Simulation summary

RbYCdO3 (space group No. 63)
functional: r2SCAN+rVV10
magnetic moment per atom: 0.00 Bohr magnetons per atom

ZnAl2TiN4 (space group No. 160)
functional: HSE06
magnetic moment per atom: 0.00 Bohr magnetons per atom

Na3AgC4 (space group No. 166)
functional: r2SCAN
magnetic moment per atom: 0.00 Bohr magnetons per atom

PrAu4Bi (space group No. 216)
functional: r2SCAN
remark: 4f moments left out
magnetic moment per atom: 0.00 Bohr magnetons per atom